{"compound": "Ru2PtAl4", "space_group": "R-3m", "method": "DFT-r2SCAN", "formation energy [eV per atom]": -0.7}
{"compound": "orthorhombic Zn2GaMg", "space_group": "#51", "system": "uniaxial strain ε = -2% along [001]", "method": "DFT-r2SCAN", "volume [Å³ per atom]": 16}
{"compound": "trigonal PdNi2", "space_group": "#164", "system": "-0.75% (0001) biaxial strain", "method": "DFT-PBEsol", "mean in-plane stress, positive in tension [GPa]": -3.188}
{"compound": "SnPt3S3Se5", "space_group": "Pm", "system": "-1% biaxial strain in the (001) plane", "method": "HSE06+D3(BJ)", "theoretical smallest direct gap [eV]": 1.467}
{"compound": "trigonal Pb5CdSeTe5", "space_group": "#156", "method": "TASK", "hole mass (harmonic mean over directions) [m_e]": 0.216}
{"compound": "Sr3Cu2Zn2As4", "space_group": "P-3m1", "method": "SevenNet-l3i5 (machine-learned potential)", "elastic constant C44 [GPa]": 23.00, "Poisson's ratio (Hill average)": 0.272, "longitudinal speed of sound in a polycrystal [km/s]": 4.067, "transverse speed of sound in a polycrystal [km/s]": 2.276, "elastic Debye temperature [K]": 265.7}
{"compound": "rhombohedral CGe11Si2", "space_group": "#160", "method": "DFT-PBEsol", "formation energy [eV per atom]": 0.2}
{"compound": "orthorhombic Pb2Sn4BeCdTe8", "space_group": "#69", "method": "PET-MAD-S 1.6 (machine-learned potential)", "volume [Å³ per atom]": 31}
{"compound": "cubic bismuth monotelluride", "space_group": "#225", "method": "DFT-r2SCAN", "density of states within about 0.2 eV of the Fermi level [states/eV per atom]": 0.774, "elastic constant C11 [GPa]": 111.5, "elastic constant C12 [GPa]": 21.75, "elastic constant C44 [GPa]": 0.23}
{"compound": "Y3HfO", "space_group": "Pm-3m", "method": "DFT-HSE06", "theoretical band gap [eV]": 0.0}
{"compound": "Nb2CoAl3", "space_group": "Cmmm", "method": "DFT (LDA)", "formation energy [eV per atom]": -0.3}
{"compound": "rhombohedral Na2LiAu3C6", "space_group": "#155", "method": "DFT (LDA)", "formation energy [eV per atom]": 0.5}